According to hybrid DFT (HSE06), the (001) facet of Ag<sub>2</sub>GeK<sub>2</sub>S<sub>4</sub> (Fddd) (10.4 Å thick layer) has a mean distance to the nearest neighbour of 2.499 Å, a distance between the film's outermost nuclei of 7.992 Å and a shortest distance between two atoms of 2.220 Å.